{"compound": "elemental silicon-I", "system": "Sb–vacancy pair (E center) (V_Si–Sb_Si), charge 0, spin 1/2, about Cs symmetry, nucleus: Sb with 3 Si at 2.57 to 2.59 Å, part of the defect, 3.58 Å from the atom with the most spin", "method": "PBEsol on HSE06 geometries", "remark": "the ground state is unsure; the isotropic part lacks core polarization; in a test radical the isotropic part was over 25% off the all-electron value", "isotropic ¹²¹Sb hyperfine coupling a [MHz]": 354, "axial ¹²¹Sb hyperfine coupling b (A∥ = a + 2b) [MHz]": -4.19}